Computed values

the gas-phase dissociative electron attachment e⁻ + MoClBr2 → MoClBr + Br⁻ by PBE0-D3(BJ)//ωB97X-D3(BJ) (remark: not checked against measurements) → thermochemical threshold at 0 K 0.08 eV
gas-phase dissociative ionization e⁻ + Htfac → CH3C(O)CHCCF3⁺ (as loosely held pieces) + OH + 2 e⁻, parent molecule: trifluoroacetylacetone (enol) by ωB97M-V//ωB97X-D3(BJ) → thermochemical threshold at 0 K 12.68 eV